DFT results

When a substitutional rhodium impurity at the silicon site in zinc-blende GeSi (ordered host, defect in charge state 0, spin 2S = 1) is calculated with PBEsol (partly with r²SCAN force constants) + T-matrix and Boltzmann transport (remark: the same calculation in r2SCAN missed its lab check; leaves out scattering by the defect's spin or reorientation; rough, as its electronic state depends on the k-points; the real, disordered material conducts heat much less well), the lattice thermal conductivity at 300 K (1e17 defects/cm³) is 107 W/(m K), the lattice thermal conductivity at 300 K (1e18 defects/cm³) is 94.5 W/(m K), the lattice thermal conductivity at 300 K (1e19 defects/cm³) is 62.6 W/(m K) and the lattice thermal conductivity at 300 K (1e20 defects/cm³) is 27.5 W/(m K).
We ran HSE06 on phosphorus on the gallium site in zinc-blende gallium phosphide (total magnetic moment 0 μB for q = 0 and 1 μB for q = -1) (remark: such energies were too low in their lab check) and found that its vertical photoionization energy (electron release from charge -1) is 0.58 eV and its vertical emission energy if radiative (hole capture at charge -1) is 1.68 eV.
When the ligand transfer F* + BBr3 → Br* + BFBr2, which hands Br to a top Li atom (originally bonded to 5 F) on LiF(100) (periodic surface cell, 1.18 nm² in area) is calculated with RPBE//r²SCAN+rVV10 (remark: r2SCAN+rVV10 missed its lab check on barriers; a lower path may exist; the saddle may be that of another motion), the activation barrier (from the start of the path) is 0.25 eV, the transition-state energy (relative to the separated reactants) is 0.52 eV and the reverse barrier (from the adsorbed products) is 0.49 eV.
We ran r²SCAN+rVV10 on the reaction O-H* + MnCp2 → O-Mn(C5H5)* + CpH (first ligand exchange) on α-cristobalite SiO2(101) with 4.9 single silanols per nm² (1.63 nm² cell) and found that its length of the new Mn-O bond in the product is 1.90 Å.
We ran RPBE//r²SCAN+rVV10 on the reaction Ga(CH3)3(g) + H* → Ga(CH3)2* + CH4(g) (exchange with a surface group; the two bonds swap partners) at a surface Ge atom on H/Ge(111) (slab model with a 1.25 nm² lateral cell) (remark: not checked against measurements) and found that its activation barrier (from the adsorbed state) is 1.12 eV, its transition-state energy (relative to the separated reactants) is 1.31 eV, its reverse barrier (from the adsorbed products) is 1.91 eV and its overall barrier (largest rise from any state to a later one, desorption included) is 1.31 eV.
When the reaction AlHF* → AlF* + H* on Al-terminated NiAl(100) is calculated with r²SCAN+rVV10//rev-vdW-DF2 (remark: this method puts whole depositions too far uphill), the reaction energy (each species adsorbed separately) is -0.23 eV.
When gas-phase ligand exchange between Ir(CH₃)₃F₃ and Al(CH₃)₃ to form Ir(CH₃)₄F₂ and Al(CH₃)₂F is calculated with r²SCAN-D4//ωB97X-D3(BJ) (remark: not checked against measurements; part of the path wasn't followed, so the barrier may be higher; strong spin-orbit coupling is left out), the transition-state enthalpy at 298 K (relative to the separated reactants, doublet path) is -79.3 kJ/mol.
We ran PW6B95-D3(BJ)//ωB97X-D3(BJ) on the reaction of gaseous Ta((CH₃)₃CN)(N(CH₃)₂)3 and SiH₂Cl₂ to Ta((CH₃)₃CN)(N(CH₃)₂)2(SiHCl₂) plus HN(CH₃)₂ (remark: not checked against measurements) and found that its reaction enthalpy at 298 K is 50.6 kJ/mol.
We ran r2SCAN on interstitial H in amorphous In-Mg-Zn oxide (In:Mg:Zn = 3:1:2) (charge +1, as a hydroxyl whose O is bonded to Mg at 1.99 Å, In at 2.15 Å, with the next O 1.84 Å from H) (remark: a learned potential made the glass; this method's wavenumbers just missed their lab check) and found that its harmonic O-H stretch wavenumber is 3292 cm-1, its O-H bond length is 0.986 Å and its Bader charge of H is 0.60 e.
We ran optB88-vdW//rev-vdW-DF2 on the reaction Hf(HN(CH3)2)(N(CH3)2)2N* → Hf(N(CH3)2)2N* + HN(CH3)2* on Hf/N-terminated HfN(100) (remark: this method puts whole depositions too far uphill) and found that its reaction energy (each species adsorbed separately) is 0.11 eV.
When a substitutional phosphorus impurity at the nitrogen site paired with a substitutional iron impurity at the gallium site in hexagonal gallium nitride (charge -1, spin 2, about Cs symmetry, nucleus: Ga with 3 N at 1.95 Å and 1 P at 2.20 Å, 3.75 Å from the atom with the most spin) is calculated with DD-PBE0 on HSE06 geometries, the quadrupole coupling eQVzz/h of ⁶⁹Ga is -11.1 MHz and the net spin on the atom (in its Voronoi cell) is 0.006 electrons.
When a Ga atom (bonded to 4 O; 1.57 Å from the defect) at an O vacancy (charge +2; the missing O was bonded to 2 Ga; nearest metals Ga at 1.6 Å, Ga at 2.7 Å, Zn at 2.8 Å, Ga at 3.1 Å and In at 3.5 Å) in amorphous In-Ga-Zn-O (In:Ga:Zn = 1:3:2) is calculated with r2SCAN (remark: such values missed their lab check; a learned potential made the glass; includes a lasting rearrangement of the glass), the quadrupole coupling C_Q of ⁷¹Ga is -16.5 MHz and the field-gradient asymmetry η is 0.38.